Calculated properties

Calculations on CaNi3PdGa6 (space group Amm2) with r2SCAN meta-GGA yield a bulk modulus B_0 of 117 GPa.
With SevenNet-l3i5 (machine-learned potential), we obtain for BeAg2SiTe4 (space group I-4) a bulk modulus B_0 of 43 GPa.